1. cubic Sc2O3 (Ia-3), As on O's site: r2SCAN with HSE06 band edges (remark: an unsure finite-size correction; the host's gap may be too narrow; this method missed its lab check) transition level above valence band (+5/+4) 1.58 eV, transition level below conduction band (+5/+4) 4.11 eV, transition level above valence band (+4/+3) 1.94 eV, transition level below conduction band (+4/+3) 3.75 eV
2. bare Cu(111), tetrakis(ethylmethylamido)hafnium adsorbed on a full inhibitor layer of acetylacetone (enol) (bound by Hacac → C5H7O2* + ½ H2; 2.7 per nm²), 1.48 nm² cell, gas at 10 Pa: transition-state theory on r2SCAN+rVV10 (remark: not checked against measurements; the inhibitors move aside, over an unknown barrier; with estimated vibrations) log10 of the equilibrium fractional coverage by the intact molecule, ignoring reactions (250 °C) -5.3
3. IGZO (No. 10), interstitial O, Ga and Zn ordered in rows, charge -1, spin 1/2, about Cs symmetry, nucleus: Ga with 5 O at 1.82 to 2.09 Å, 3.35 Å from the atom with the most spin: r2SCAN on HSE06 geometries (remark: this charge is never the stable one; the state is in doubt) quadrupole coupling eQVzz/h of ⁶⁹Ga 15.9 MHz, net spin on the atom (in its Voronoi cell) -0.004 electrons
4. elementary step CH<sub>2</sub>NH* + * → CH<sub>2</sub>* + NH* on Pt(111): RPBE//rev-vdW-DF2 (remark: not checked against measurements) reaction energy (each species adsorbed separately) 0.13 eV
5. unfunctionalized Cu<sub>2</sub>O(111), ordered monolayer of the sulfonic acid C4H10O3S (R-SO3H → RSO3* + H*, R = butyl, H* on a surface anion): rev-vdW-DF2 (remark: this kind of calculation missed its lab check; a non-stoichiometric surface may be more stable; at one density or more, not every molecule is bonded to the surface; at one density or more, protons moved, so the layer isn't quite the equation's product; at one density or more, includes a rearrangement of the surface) packing density with the lowest energy per molecule (out of 3.23 and 4.84) 3.23 molecules/nm²
6. hydroxyl-covered wurtzite-type ZnO(0001) bearing 5.6 bridge-bonded OH groups per square nanometer, C atom (in C2H5S; bonded to 3 H and C) of the adsorbed product of the step OH* + EtSH → SEt* + H2O, coverage = 0.92/nm2: PBEsol ΔSCF on r2SCAN+rVV10 geometries (remark: not checked against measurements; the slab has an unscreened polarization field; the product may have lower forms) core-level C 1s binding-energy shift (relative to C bonded to 3 H and C in gaseous EtSH) -2.15 eV
7. loss of one H atom from adsorbed AlH<sub>3</sub> to the Mo(110) surface, leaving AlH<sub>2</sub>* and H*: optB88-vdW//rev-vdW-DF2 (remark: this method puts whole depositions too far uphill) reaction energy (each species adsorbed separately) -0.21 eV
8. amorphous Si<sub>3</sub>N<sub>4</sub> surface with 4.3 NH<sub>2</sub> nm⁻² and 4.3 NH nm⁻², reaction SiH2I2 → SiH2I* + I*, surface cell area 1.16 nm², p = 10 Pa: transition-state theory on rev-vdW-DF2//r2SCAN+rVV10 (remark: this method missed its lab check on sticking probabilities; its edge-sharing tetrahedra may be unusually reactive; one patch of a glass that a learned potential made; the adsorbed molecule has a nearly broken bond; the slab has a lower form; with estimated vibrations) log10 of the rate constant of the reaction from the adsorbed state in s⁻¹ (250 °C) 3.1